DFT results

Crystal	Symmetry	Case	Functional	Result
monoclinic HfO2	P21/c	+0.8% uniaxial strain along [010]	GGA-PBE	longest distance from Hf to its first shell of neighbours 2.277 Å; mean transverse strain -0.314 %
CrTiHfN3	Imm2	-1% biaxial strain in the (001) plane	GGA-PBEsol	longest distance from Hf to its first shell of neighbours 2.208 Å; strain normal to the (001) plane 0.797 %
Hf₃WO₈	Cmmm	-	GGA-PBE	longest distance from Hf to its first shell of neighbours 2.121 Å
Hf₃Zr₂TiN₆	C2/m	+1.2% uniaxial deformation along [001]	r²SCAN	longest distance from Hf to its first shell of neighbours 2.308 Å; mean transverse strain -0.316 %
Pb₂HfTiO₆	Pmm2	-	GGA-PBEsol	longest distance from Hf to its first shell of neighbours 2.213 Å
HfTiN	Pmn2₁	+3.6% uniaxial deformation along [010]	GGA-PBE	longest distance from Hf to its first shell of neighbours 2.269 Å; mean transverse strain -1.318 %
Hf₃NiSi₄	Pm	(010) in-plane biaxial strain of +0.75%	GGA-PBEsol	longest distance from Hf to its first shell of neighbours 2.945 Å; strain normal to the (010) plane -0.690 %
Hf₃Ti₅Si₈	Pmm2	under 20 GPa pressure	r²SCAN	longest distance from Hf to its first shell of neighbours 2.765 Å; change in volume -13.19 %
HfWO₅	Pmma	under 5 GPa pressure	GGA-PBEsol	longest distance from Hf to its first shell of neighbours 2.435 Å; change in volume -2.279 %
HfPtS₂Se₂	Pm	-3% uniaxial deformation along [010]	PBE+D3(BJ)	longest distance from Hf to its first shell of neighbours 2.703 Å
Hf₂VN₃	P2/m	(001) in-plane biaxial strain of -2.4%	GGA-PBEsol	longest distance from Hf to its first shell of neighbours 2.231 Å; strain normal to the (001) plane 2.013 %
HfNbGe₂Si₂	C2	+0.5% uniaxial deformation along [010]	GGA-PBE	longest distance from Hf to its first shell of neighbours 3.365 Å; mean transverse strain -0.055 %